Crystal, Space group, Method, Remark, Formation energy referenced to the P42/mnm phases of RuO2 and WO2 [meV atom⁻¹]
RuWO4, I41md, DFT (PBEsol), doubtful: the cell and its end members may not have kept one structure, -132.3